| Compound | Symmetry | System | Method | Remark | Result |
|---|---|---|---|---|---|
| orthorhombic ZrSnGe2O8 | C222, orthorhombic | - | DFT-PBEsol | - | static dielectric constant 14 |
| orthorhombic YSc2N3(001) | Immm, orthorhombic | 9.8 Å film | DFT-PBEsol | doubtful: the gap is so narrow that the bands may be crossed or inverted | theoretical band gap 0.1 eV |
| perovskite CaZrS3 | Pnma | - | DFT-PBEsol | - | theoretical band gap 1.2 eV |
| Ti2SnO6 | C222 | - | rigid-ion Morse (force field) | doubtful: the cell and its end members may not have kept one structure | energy of mixing from TiO2 and SnO2 in the P6222 structure -1.547 meV/atom |